First-principles data

According to r²SCAN+rVV10, LaCuTe2 (P21/c) has an rms displacement u_rms of La along [100] at T = 298 K of 0.108 Å, a r.m.s. amplitude of vibration of lanthanum parallel to the b axis at 298 K of 0.091 Å, a 298 K rms displacement ⟨u_c²⟩^(1/2) of lanthanum atoms of 0.100 Å, an rms displacement u_rms of Cu along [100] at T = 298 K of 0.128 Å, a r.m.s. amplitude of vibration of copper parallel to the b axis at 298 K of 0.141 Å and a 298 K rms displacement ⟨u_c²⟩^(1/2) of copper atoms of 0.126 Å. According to r²SCAN+U, InGa2MoO6 (C2/c) has an rms displacement u_rms of Mo along [100] at T = 298 K of 0.063 Å, a r.m.s. amplitude of vibration of molybdenum parallel to the b axis at 298 K of 0.058 Å, a 298 K rms displacement ⟨u_c²⟩^(1/2) of molybdenum atoms of 0.055 Å, an rms displacement u_rms of O along [100] at T = 298 K of 0.083 Å, a r.m.s. amplitude of vibration of oxygen parallel to the b axis at 298 K of 0.078 Å and a 298 K rms displacement ⟨u_c²⟩^(1/2) of oxygen atoms of 0.072 Å. According to r²SCAN+U, MgNiGeO₄ (Imma) has an rms displacement u_rms of Ge along [100] at T = 298 K of 0.053 Å, a r.m.s. amplitude of vibration of germanium parallel to the b axis at 298 K of 0.054 Å, a 298 K rms displacement ⟨u_c²⟩^(1/2) of germanium atoms of 0.054 Å, an rms displacement u_rms of O along [100] at T = 298 K of 0.066 Å, a r.m.s. amplitude of vibration of oxygen parallel to the b axis at 298 K of 0.067 Å and a 298 K rms displacement ⟨u_c²⟩^(1/2) of oxygen atoms of 0.067 Å. At the r²SCAN+rVV10 level, Rb6OTe2 (P-3m1) shows a 298 K rms displacement ⟨u_c²⟩^(1/2) of rubidium atoms of 0.164 Å, a r.m.s. amplitude of thermal vibration of Rb transverse to the c-axis at T = 298 K of 0.168 Å, a 298 K rms displacement ⟨u_c²⟩^(1/2) of oxygen atoms of 0.169 Å, a r.m.s. amplitude of thermal vibration of O transverse to the c-axis at T = 298 K of 0.131 Å, a 298 K rms displacement ⟨u_c²⟩^(1/2) of tellurium atoms of 0.134 Å and a r.m.s. amplitude of thermal vibration of Te transverse to the c-axis at T = 298 K of 0.143 Å.